First-principles data

InGaSeTe (space group P3m1, trigonal), freestanding sheet, 4 layers | SevenNet-0+D3(BJ) (machine-learned potential) | cleaving energy: 0.4 J m⁻²
indium monosulfide (space group C2/m, monoclinic), freestanding sheet, 2 layers | PET-OMat-S+D3(BJ) (machine-learned potential) | cleaving energy: 0.6 J m⁻²